| crystal | space group | system | functional | remark | result |
|---|---|---|---|---|---|
| rhombohedral AuLiF6 | #148 | holes | r²SCAN with spin–orbit coupling | The holes are so heavy that they may hop rather than move in bands, which the calculation assumes | Seebeck coefficient at 900 K (doping 1e+18 per cm³) 864 μV/K; Seebeck coefficient at 900 K (doping 1e+19 per cm³) 666 μV/K; Seebeck coefficient at 900 K (doping 1e+20 per cm³) 467 μV/K; Seebeck coefficient at 900 K (doping 1e+21 per cm³) 267 μV/K |
| rhombohedral BiSrBaSbO6 | #146 | holes | r²SCAN with spin–orbit coupling | - | Seebeck coefficient at 900 K (doping 1e+18 per cm³) 753 μV/K; Seebeck coefficient at 900 K (doping 1e+19 per cm³) 555 μV/K; Seebeck coefficient at 900 K (doping 1e+20 per cm³) 356 μV/K; Seebeck coefficient at 900 K (doping 1e+21 per cm³) 156 μV/K |
| rhombohedral TlAsF6 | #148 | n-type carriers | HSE06 with spin–orbit coupling | - | Seebeck coefficient at 900 K (doping 1e+18 per cm³) -716 μV/K; Seebeck coefficient at 900 K (doping 1e+19 per cm³) -518 μV/K; Seebeck coefficient at 900 K (doping 1e+20 per cm³) -322 μV/K; Seebeck coefficient at 900 K (doping 1e+21 per cm³) -143 μV/K |
| GaAlSbAs | R3m | holes | r²SCAN with spin–orbit coupling | The undoped crystal's own electrons and holes change the coefficient by 10 μV/K or more up to 10¹⁹ per cm³ at 300 K, up to 10¹⁹ at 600 K and up to 10²⁰ at 900 K, and the second set's often at heavier doping and lower temperature too. Those values, of which some even have their sign reversed, hang on the gap, and on giving electrons and holes the same relaxation time. r2SCAN usually makes a gap too narrow. HSE06 gives these bands a gap of 0.04 eV | Seebeck coefficient at 900 K (doping 1e+18 per cm³) -34 μV/K; Seebeck coefficient at 900 K (doping 1e+19 per cm³) -2 μV/K; Seebeck coefficient at 900 K (doping 1e+20 per cm³) 145 μV/K; Seebeck coefficient at 900 K (doping 1e+21 per cm³) 81 μV/K |
| Mg7Si8O22(O2) | C2/m | electrons | r²SCAN with spin–orbit coupling | The electrons are so heavy that they may hop rather than move in bands, which the calculation assumes | Seebeck coefficient at 900 K (doping 1e+18 per cm³) -711 μV/K; Seebeck coefficient at 900 K (doping 1e+19 per cm³) -513 μV/K; Seebeck coefficient at 900 K (doping 1e+20 per cm³) -312 μV/K; Seebeck coefficient at 900 K (doping 1e+21 per cm³) -94 μV/K |
| monoclinic TeSe2 | #4 | holes | HSE06 with spin–orbit coupling | - | Seebeck coefficient at 900 K (doping 1e+18 per cm³) 636 μV/K; Seebeck coefficient at 900 K (doping 1e+19 per cm³) 441 μV/K; Seebeck coefficient at 900 K (doping 1e+20 per cm³) 250 μV/K; Seebeck coefficient at 900 K (doping 1e+21 per cm³) 87 μV/K |
| Ba3InRhO6 | R-3c | electrons | HSE06 with spin–orbit coupling | - | Seebeck coefficient at 900 K (doping 1e+18 per cm³) -544 μV/K; Seebeck coefficient at 900 K (doping 1e+19 per cm³) -348 μV/K; Seebeck coefficient at 900 K (doping 1e+20 per cm³) -167 μV/K; Seebeck coefficient at 900 K (doping 1e+21 per cm³) -35 μV/K |
| rhombohedral LuTlS2 | #166 | holes | r²SCAN with spin–orbit coupling | - | Seebeck coefficient at 900 K (doping 1e+18 per cm³) 532 μV/K; Seebeck coefficient at 900 K (doping 1e+19 per cm³) 337 μV/K; Seebeck coefficient at 900 K (doping 1e+20 per cm³) 158 μV/K |
| orthorhombic MoBi2O6 | - | holes | HSE06 with spin–orbit coupling | - | Seebeck coefficient at 900 K (doping 1e+18 per cm³) 799 μV/K; Seebeck coefficient at 900 K (doping 1e+19 per cm³) 601 μV/K; Seebeck coefficient at 900 K (doping 1e+20 per cm³) 403 μV/K; Seebeck coefficient at 900 K (doping 1e+21 per cm³) 209 μV/K |
| trigonal Zn2SrSb2 | #164 | holes | HSE06 with spin–orbit coupling | - | Seebeck coefficient at 900 K (doping 1e+18 per cm³) -76 μV/K; Seebeck coefficient at 900 K (doping 1e+19 per cm³) 14 μV/K; Seebeck coefficient at 900 K (doping 1e+20 per cm³) 136 μV/K |
| orthorhombic WNa5O4N | #36 | n-type carriers | r²SCAN with spin–orbit coupling | - | Seebeck coefficient at 900 K (doping 1e+18 per cm³) -764 μV/K; Seebeck coefficient at 900 K (doping 1e+19 per cm³) -566 μV/K; Seebeck coefficient at 900 K (doping 1e+20 per cm³) -368 μV/K; Seebeck coefficient at 900 K (doping 1e+21 per cm³) -174 μV/K |
| trigonal ScAg2YO4 | #164 | holes | r²SCAN with spin–orbit coupling | - | Seebeck coefficient at 900 K (doping 1e+18 per cm³) 862 μV/K; Seebeck coefficient at 900 K (doping 1e+19 per cm³) 664 μV/K; Seebeck coefficient at 900 K (doping 1e+20 per cm³) 465 μV/K; Seebeck coefficient at 900 K (doping 1e+21 per cm³) 267 μV/K |